Simulation summary

Compound & Space group & Functional & Mixing enthalpy with respect to P3221 SiO2 and P3221 GeO2 [meV atom⁻¹] \\
\hline
monoclinic Si2GeO6 & C2 & RPBE & 12.32 \\